Simulation summary

Calculations on triclinic BaBr3 (P-1) with GW (G₀W₀@r2SCAN) yield a theoretical bandgap energy of 4.13 eV.
With hybrid DFT (HSE06), we obtain for LaW2Si2C (P4/mmm) a K_0 of 195 GPa.